DFT results

ScH2I in Pcca, No. 54 by an optimally tuned hybrid (PBE-based) -> tuned short-range exact-exchange mixing parameter 27.3 %, spread of the WF selected for tuning 1.68 Å²
chalcopyrite Ga0.5Al0.5As by an optimally tuned hybrid (PBE-based) -> tuned short-range exact-exchange mixing parameter 28.7 %, spread of the WF selected for tuning 3.03 Å²
BaCu2GeSe2S2 in P3121 by an optimally tuned hybrid (PBE-based) -> tuned short-range exact-exchange mixing parameter 33.3 %, spread of the WF selected for tuning 2.61 Å²
BaH2S4 in P2_1, No. 4 by an optimally tuned hybrid (PBE-based) -> tuned short-range exact-exchange mixing parameter 29.9 %, spread of the WF selected for tuning 2.27 Å²
MgBe3Te4 in I-42m, No. 121 by an optimally tuned hybrid (PBE-based) -> tuned short-range exact-exchange mixing parameter 38.6 %, spread of the WF selected for tuning 2.93 Å²
CdCl2 in P-3m1, No. 164 by an optimally tuned hybrid (PBE-based) -> tuned short-range exact-exchange mixing parameter 40.1 %, spread of the WF selected for tuning 1.76 Å²
GaAlN2 in Pna21 by an optimally tuned hybrid (PBE-based) -> tuned short-range exact-exchange mixing parameter 26.5 %, spread of the WF selected for tuning 1.37 Å²
ordered InTe0.5Se2.5 in R3m, No. 160 by an optimally tuned hybrid (PBE-based) -> tuned short-range exact-exchange mixing parameter 28.1 %, spread of the WF selected for tuning 2.80 Å²
SrAgAsO4 in Cmcm, No. 63 by an optimally tuned hybrid (PBE-based) -> tuned short-range exact-exchange mixing parameter 42.8 %, spread of the WF selected for tuning 1.13 Å²
Bi3SbS6 in Pc by an optimally tuned hybrid (PBE-based) -> tuned short-range exact-exchange mixing parameter 19.7 %, spread of the WF selected for tuning 3.11 Å²
Ag3TaTe3Se in Pmn2_1, No. 31 by an optimally tuned hybrid (PBE-based) -> tuned short-range exact-exchange mixing parameter 27.1 %, spread of the WF selected for tuning 3.74 Å²
Sr3SnS in Pnma, No. 62 by an optimally tuned hybrid (PBE-based) -> tuned short-range exact-exchange mixing parameter 22.2 %, spread of the WF selected for tuning 6.74 Å²
NaLu2CuSe4 in P2/m by an optimally tuned hybrid (PBE-based) -> tuned short-range exact-exchange mixing parameter 34.3 %, spread of the WF selected for tuning 2.49 Å²
Ba3Sc2O5F2 in I4/mmm by an optimally tuned hybrid (PBE-based) -> tuned short-range exact-exchange mixing parameter 24.9 %, spread of the WF selected for tuning 1.64 Å²
ZnIn2SiAs4 in I-4, No. 82 by an optimally tuned hybrid (PBE-based) -> tuned short-range exact-exchange mixing parameter 25.8 %, spread of the WF selected for tuning 3.61 Å²
TlGaF6 in R-3, No. 148 by an optimally tuned hybrid (PBE-based) -> tuned short-range exact-exchange mixing parameter 37.8 %, spread of the WF selected for tuning 0.58 Å²
HfSi2P4 in R3m by an optimally tuned hybrid (PBE-based) -> tuned short-range exact-exchange mixing parameter 14.5 %, spread of the WF selected for tuning 3.37 Å²
Pb2TiO6 in Pbcn by an optimally tuned hybrid (PBE-based) -> tuned short-range exact-exchange mixing parameter 18.6 %, spread of the WF selected for tuning 1.03 Å²
Tl4Sr3O5 in P2_1/m, No. 11 by an optimally tuned hybrid (PBE-based) -> tuned short-range exact-exchange mixing parameter 19.7 %, spread of the WF selected for tuning 3.60 Å²
Sr8Hf3Ge5O24 in I4_1/a, No. 88 by an optimally tuned hybrid (PBE-based) -> tuned short-range exact-exchange mixing parameter 30.0 %, spread of the WF selected for tuning 1.10 Å²
SrLaAlGeO6 in R3 by an optimally tuned hybrid (PBE-based) -> tuned short-range exact-exchange mixing parameter 27.7 %, spread of the WF selected for tuning 1.14 Å²
PbCu2SiS4 in P3_121, No. 152 by an optimally tuned hybrid (PBE-based) -> tuned short-range exact-exchange mixing parameter 27.2 %, spread of the WF selected for tuning 0.72 Å²
AgCu2AsS4 in I-4, No. 82 by an optimally tuned hybrid (PBE-based) -> tuned short-range exact-exchange mixing parameter 24.6 %, spread of the WF selected for tuning 2.09 Å²
Li2CdSiSe4 in Pmn2_1, No. 31 by an optimally tuned hybrid (PBE-based) -> tuned short-range exact-exchange mixing parameter 37.2 %, spread of the WF selected for tuning 2.15 Å²